Calculated properties

Au2SiSe3 [Cmc21] was studied in HSE (remark: doubtful: it relaxed to a cell whose proportions differ from the given one's by over 8%), where its E_form equals -0.28 eV per atom. Experimentally, La2O3 (A-type, P-3m1) has a formation enthalpy of -1794 kJ/mol. Within r²SCAN, La2O3 [R-3] is found to have an E_form of -3.66 eV per atom.